According to DFT (PBEsol), the (100) surface of HfTi2N2 (space group Immm) (6.2 Å film) has a surface energy of 3.13 J/m2.
At the r2SCAN+D3(BJ) level, an arsenic dopant on a sulfur site (next to 1 Hf and 2 Zr) in HfS4Se4Zr3 (space group P3, no. 143) (on 1 of 12 sublattice sites) shows a substitution energy of 2.85 eV.
At the r2SCAN meta-GGA level, a platinum dopant on a gold site in A15 AuTa3 (on 1 of 8 sublattice sites) shows a substitution energy of -1.61 eV.
At the r2SCAN meta-GGA level, a sulfur dopant on an oxygen site in AsBa2O6Sc (space group Fm-3m, no. 225) (on 1 of 24 sublattice sites) shows a calculated widest gap near the Fermi level of 2.539 eV and a calculated gap between filled and empty levels of 2.539 eV.